Computed values

crystal; space group; functional; remark; energy of mixing from BaSrHf2O6 and BaSrZr2O6 in the P4/mmm structure [meV/atom]
ordered Ba₀.₅Sr₀.₅Hf₀.₂₅Zr₀.₇₅O₃; P4mm; PBE; doubtful: it includes the strain energy of another functional's geometry; -0.090